Simulation summary

Calculations on O⁻ production by DEA to gas-phase PtOBr with PtBr as the neutral fragment with B2GP-PLYP-D3(BJ)//ωB97X-D3(BJ) (remark: not checked against measurements; a ground state's spin is unsure) yield a reaction threshold energy from thermochemistry at 0 K of 2.45 eV. Calculations on TaCl(NH2)⁺ formation from gas-phase TaCl2(NH2) (e⁻ + TaCl2(NH2) → TaCl(NH2)⁺ + Cl + 2e⁻) with r2SCAN-D4//ωB97X-D3(BJ) (remark: not checked against measurements; a ground state's spin is unsure) yield a reaction threshold energy from thermochemistry at 0 K of 12.06 eV. With CCSD(T)//ωB97X-D3(BJ), we obtain for the dissociative (e,2e) reaction of gas-phase CoF2Cl leading to neutral CoF2 and the Cl⁺ ion (remark: not checked against measurements) a reaction threshold energy from thermochemistry at 0 K of 14.91 eV. With PBE0-D3(BJ)//ωB97X-D3(BJ), we obtain for Br⁻ production by DEA to gas-phase InBr3(CO) with InBr2(CO) as the neutral fragment (remark: not checked against measurements) a reaction threshold energy from thermochemistry at 0 K of -0.03 eV. With r2SCAN-D4//ωB97X-D3(BJ), we obtain for the gas-phase dissociative ionization e⁻ + HfMeCl3 → HfMeCl2 + Cl⁺ + 2 e⁻ (remark: not checked against measurements) a reaction threshold energy from thermochemistry at 0 K of 18.46 eV. Calculations on the gas-phase dissociative electron attachment e⁻ + BMe(AsH3) → B(AsH3)⁻ (as loosely held pieces) + CH3 with r2SCAN-D4//ωB97X-D3(BJ) (remark: not checked against measurements; a ground state's spin is unsure) yield a reaction threshold energy from thermochemistry at 0 K of 2.34 eV. With CCSD(T)//ωB97X-D3(BJ), we obtain for the gas-phase dissociative electron attachment e⁻ + SiMe2Cl → SiMeCl + CH3⁻ (remark: not checked against measurements) a reaction threshold energy from thermochemistry at 0 K of 2.30 eV. With ωB97M-V//ωB97X-D3(BJ), we obtain for the gas-phase ion-pair formation e⁻ + ZrCl3(dmp) → ZrCl3⁻ + dmp⁺ (rearranged) + e⁻ (dmp: 3-dimethylaminopropyl) (remark: not checked against measurements; a ground state's spin is unsure) a reaction threshold energy from thermochemistry at 0 K of 7.29 eV. Calculations on the gas-phase dissociative ionization e⁻ + RuCp(SiH3)(CO) → RuCp(CO)⁺ + SiH3 + 2 e⁻ with B2GP-PLYP-D3(BJ)//ωB97X-D3(BJ) (remark: not checked against measurements) yield a reaction threshold energy from thermochemistry at 0 K of 10.20 eV. With r2SCAN-D4//ωB97X-D3(BJ), we obtain for the gas-phase dissociative ionization e⁻ + TiEtCl → TiCl⁺ + C2H5 + 2 e⁻ (remark: not checked against measurements) a reaction threshold energy from thermochemistry at 0 K of 9.60 eV. With B2GP-PLYP-D3(BJ)//ωB97X-D3(BJ), we obtain for the gas-phase dissociative electron attachment e⁻ + HfMeCl → HfMe⁻ + Cl (remark: not checked against measurements) a reaction threshold energy from thermochemistry at 0 K of 5.18 eV. With B2GP-PLYP-D3(BJ)//ωB97X-D3(BJ), we obtain for the gas-phase dissociative ionization e⁻ + AlOF2 → AlOF + F⁺ + 2 e⁻ (remark: not checked against measurements) a reaction threshold energy from thermochemistry at 0 K of 22.22 eV.